LuCuTeSe (space group P3m1) was studied in r2SCAN, where its total magnetic moment per atom equals 0.00 μB/atom.
SrLaFeO₄ (space group P4/mmm) was studied in r²SCAN+U, where its ρ equals 5.92 g/cm^3.
CsOH·2H₂O (space group I4mm) was studied in r²SCAN+rVV10, where its total magnetic moment per atom equals 0.00 μB/atom.
Within r2SCAN, FeCo₃Pt (space group Cm) is found to have a total magnetic moment per atom of 1.80 μB/atom.
Within r²SCAN+rVV10, FeCoIr₂ (space group P4/mmm) is found to have a total magnetic moment per atom of 0.00 μB/atom.
Cs₂SiF₆ (space group P6₃mc) was studied in r2SCAN, where its ρ equals 4.10 g/cm^3, its E_hull (compound itself excluded from the hull) equals 8 meV per atom and its atomization energy per atom equals 4.65 eV/atom.
Within r2SCAN, Sr₃Rh₄As₄ (space group R3) is found to have a ρ of 5.90 g/cm^3, an E_hull (compound itself excluded from the hull) of 188 meV per atom, an atomization energy per atom of 4.27 eV/atom and a density of states at the Fermi level of 0.62 per eV per atom.
Within r²SCAN+rVV10, AgVF4 (space group I41md) is found to have a heat of formation of -2.52 eV/atom.